W3Au (Fm-3m, #225); GGA-PBEsol; mean density of states in a window of roughly ±0.4 eV centred on EF: 1.015 states/eV per atom
TaMoS2Te2 (P-6m2), W substituting for Mo, 1 in 4; r²SCAN; mean density of states in a window of roughly ±0.4 eV centred on EF: 0.490 states/eV per atom
KLaFeTaO6 (P4mm), N substituting for O (site 1 of 4), 8.33% N; WC (remark: not the ground state); mean density of states in a window of roughly ±0.4 eV centred on EF: 0.255 states/eV per atom; spin polarisation of the electronic states near the Fermi level: -49.19 %; net magnetic moment of the simulation cell (spin only): 6.666 μB; highest spin magnetic moment among all atomic sites: 2.821 μB
WIr3O8 (Cmmm, #65), As_O (site 1 of 3), substitution level 1/16; GGA-PBE; mean density of states in a window of roughly ±0.4 eV centred on EF: 0.410 states/eV per atom